{"formula": "trigonal La2Pd6B", "sg": "P-3m1", "case": "(0001) surface, 21.2 Å thick film", "xc": "HSE06", "electronic density of states near the Fermi level (within about 0.2 eV) [states/eV per atom]": 0.285}
{"formula": "tetragonal LaSb2", "sg": "P4/nmm", "case": "(1 0 0) surface, 4.5 Å thick film", "xc": "PBEsol", "mean NN distance [Å]": 3.068, "slab thickness between the outermost nuclei [Å]": 2.539, "shortest interatomic distance [Å]": 2.988}